α-cristobalite SiO$_2$(101) slab bearing 4.9 single silanols (≡Si-OH) per square nanometer of surface, band of the antisymmetric C-H stretch of CH3 bonded to two Al (the higher in wavenumber of 2 such; one mode per cell) at the reacting site after the step O-SiMe3* + Al2Me6 → O-Al2Me5* + SiMe4 (earlier: SiMe3(NMe2) binds at O-H and loses NMe2 as HNMe2), slab model with a cell area of 1.6 nm²
functional: r²SCAN+rVV10
remark: the product may have lower forms
average length of the stretching bonds: 1.093 Å
Cartesian spring constant between the bonded atoms along the internuclear axis: 30.7 eV/Å²